With OFR2, we obtain for the vanadium niobium aluminum nitride V3NbAl2N2 (space group P3m1) (+3% (11-20) biaxial strain) a density of states N(E) averaged over approximately EF ± 0.2 eV of 0.645 states/eV per atom. With r²SCAN, we obtain for the zinc gallium tin antimonide ZnGaSnSb3 (space group Imm2) a density of states N(E) averaged over approximately EF ± 0.2 eV of 0.019 states/eV per atom, a Voigt–Reuss–Hill shear modulus of 28.04 GPa, a VRH Young's modulus of 70.63 GPa, a Poisson's ratio (Hill) of 0.259, a longitudinal acoustic velocity (polycrystalline average) of 3.935 km s⁻¹ and a polycrystalline transverse sound velocity of 2.243 km s⁻¹. Calculations on YNiCu (space group Pmma) (-1% biaxial strain in the (100) plane) with r²SCAN yield a density of states N(E) averaged over approximately EF ± 0.2 eV of 0.639 states/eV per atom, a strain energy of 1.097 meV atom⁻¹ and a mean biaxial stress (tension positive) of -0.971 GPa. Calculations on CoAl3 (space group P63/mmc) with rMS-RPBEl yield a density of states N(E) averaged over approximately EF ± 0.2 eV of 0.208 states/eV per atom. Calculations on TaMo3 (space group Immm) with LDA yield a density of states N(E) averaged over approximately EF ± 0.2 eV of 0.479 states/eV per atom and a ⟨vF⟩ of 7.367 10⁵ m/s. With rVV10, we obtain for Nb2NiS4Se2 (space group C2/m) a density of states N(E) averaged over approximately EF ± 0.2 eV of 0.201 states/eV per atom, a Voigt–Reuss–Hill shear modulus of 21.28 GPa, a VRH Young's modulus of 54.84 GPa and a Poisson's ratio (Hill) of 0.288. Calculations on the chromium gallium phosphide Cr6GaP (space group Pm-3) with PBEsol yield a density of states N(E) averaged over approximately EF ± 0.2 eV of 0.651 states/eV per atom, a Voigt–Reuss–Hill shear modulus of 150.4 GPa, a VRH Young's modulus of 378.3 GPa, an elastic stiffness constant C11 of 485.6 GPa, an elastic stiffness constant C12 of 146.8 GPa and an elastic stiffness constant C44 of 139.0 GPa. With LDA, we obtain for the yttrium manganese copper silicide Y2MnCuSi4 (space group Amm2) a density of states N(E) averaged over approximately EF ± 0.2 eV of 0.700 states/eV per atom, a spin polarization around the Fermi energy of -24.36 % and a highest spin magnetic moment among all atomic sites of 0.831 μB.